| Formula | Symmetry | Method | Result | measured |
|---|---|---|---|---|
| Mn₂Ti₃NbP₆O₂₄ | R3 | r2SCAN+U shifted to the HSE06 gap | refractive index at 589 nm (across c) 1.78; refractive index at 589 nm (along c) 1.57 | - |
| ZnLi₄TeO₆ | C2 | r2SCAN shifted to the HSE06 gap | refractive index at 589 nm (nearly perpendicular to the ab plane) 1.81; refractive index at 589 nm (along b) 1.83; refractive index at 589 nm (at 4° from a) 1.83 | - |
| TlLiNaBr₃ | P2₁/m | r2SCAN+rVV10 shifted to the HSE06 gap | refractive index at 589 nm (at 31° from c) 1.89; refractive index at 589 nm (along b) 1.93; refractive index at 589 nm (at 17° from a) 1.95 | - |
| TlKSb₂O₄ | C2 | r2SCAN shifted to the HSE06 gap | refractive index at 589 nm (along b) 2.05; refractive index at 589 nm (nearly perpendicular to the bc plane) 2.15; refractive index at 589 nm (at 7° from c) 2.25 | - |
| CoAsO2Cl | P21/m | r2SCAN+U shifted to the HSE06 gap | refractive index at 589 nm (nearly perpendicular to the bc plane) 2.02; refractive index at 589 nm (at 6° from c) 2.13; refractive index at 589 nm (along b) 2.15 | - |
| melilite-type Be₂Pr₂GeO₇ | - | r2SCAN shifted to the HSE06 gap | refractive index at 589 nm (across c) 1.89; refractive index at 589 nm (along c) 1.86 | - |
| Bi2Cu2O2TeS | P4mm | r2SCAN shifted to the HSE06 gap | refractive index at 589 nm (across c) 4.63; refractive index at 589 nm (along c) 4.41 | - |
| URb₂Si₃O₉ | P6₃/m | r2SCAN+U shifted to the HSE06 gap | refractive index at 589 nm (across c) 1.63; refractive index at 589 nm (along c) 1.65 | - |
| KSbIF₃ | P-1 | r2SCAN shifted to the HSE06 gap | refractive index at 589 nm (at 56° from c) 1.81; refractive index at 589 nm (at 37° from c) 2.03; refractive index at 589 nm (at 41° from b) 2.10 | - |
| TaRbCs₂Po₄ | I-42m | r2SCAN shifted to the HSE06 gap with spin–orbit coupling | refractive index at 589 nm (across c) 2.86; refractive index at 589 nm (along c) 2.89 | - |
| NpSc₃Na₃Se₈ | R-3m | r2SCAN+rVV10 shifted to the HSE06 gap | refractive index at 589 nm (across c) 2.85; refractive index at 589 nm (along c) 2.46 | - |
| C₁₀H₈ClCuN₂S | P-1 | r2SCAN+rVV10 shifted to the HSE06 gap | refractive index at 589 nm (at 37° from b) 1.90; refractive index at 589 nm (at 53° from a) 2.17; refractive index at 589 nm (at 33° from c) 2.38 | - |
| ScMg₂BiO₆ | R3 | r2SCAN shifted to the HSE06 gap | refractive index at 589 nm (across c) 2.12; refractive index at 589 nm (along c) 2.07 | - |
| TcAc₆O₁₂ | R-3 | r2SCAN shifted to the HSE06 gap | refractive index at 589 nm (across c) 2.21; refractive index at 589 nm (along c) 2.14 | - |
| Mn₂TeS₆ | C2/m | r2SCAN+rVV10 shifted to the HSE06 gap | refractive index at 589 nm (along b) 3.67; refractive index at 589 nm (at 37° from c) 3.51; refractive index at 589 nm (at 50° from a) 4.20 | - |
| InLuBa₂Se₅ | Cmc2₁ | r2SCAN+rVV10 shifted to the HSE06 gap | refractive index at 589 nm (along a) 2.73; refractive index at 589 nm (along b) 2.68; refractive index at 589 nm (along c) 2.71 | - |
| ZnLiCsPo₂ | I-4m2 | r2SCAN shifted to the HSE06 gap with spin–orbit coupling | refractive index at 589 nm (across c) 3.22; refractive index at 589 nm (along c) 2.86 | - |
| Bi₃RbO₄Cl₂ | Amm2 | r2SCAN shifted to the HSE06 gap with spin–orbit coupling | refractive index at 589 nm (along a) 2.28; refractive index at 589 nm (along b) 2.29; refractive index at 589 nm (along c) 2.08 | - |
| antimonselite (diantimony triselenide) | - | r2SCAN+rVV10 shifted to the HSE06 gap | refractive index at 589 nm (along a) 3.98; refractive index at 589 nm (along b) 4.21; refractive index at 589 nm (along c) 3.45 | refractive index 4.939 (at 800 nm, crystalline state, ellipsometry), refractive index 4.05 (at 1550 nm, crystalline state, ellipsometry) |
| ordered Ba₀.₅Sr₀.₅Te₀.₅Se₀.₅ | R3m | r2SCAN+rVV10 shifted to the HSE06 gap | refractive index at 589 nm (across c) 2.43; refractive index at 589 nm (along c) 2.44 | - |
| Li2ThTe3 | C2/m | r2SCAN+rVV10 shifted to the HSE06 gap | refractive index at 589 nm (nearly perpendicular to the ab plane) 3.18; refractive index at 589 nm (at 5° from a) 3.29; refractive index at 589 nm (along b) 3.29 | - |
| Au₂K₂P₂Se₆ | C2/m | r2SCAN+rVV10 shifted to the HSE06 gap | refractive index at 589 nm (at 4° from c) 2.75; refractive index at 589 nm (nearly perpendicular to the bc plane) 2.80; refractive index at 589 nm (along b) 2.98 | - |
| gamma-V₂LiO₅ | - | r2SCAN+U shifted to the HSE06 gap | refractive index at 589 nm (along a) 3.43; refractive index at 589 nm (along b) 2.12; refractive index at 589 nm (along c) 2.26 | - |
| EuCaI₄ | P2/m | r2SCAN+rVV10 shifted to the HSE06 gap | refractive index at 589 nm (perpendicular to the ab plane) 1.88; refractive index at 589 nm (along a) 1.92; refractive index at 589 nm (along b) 1.93 | - |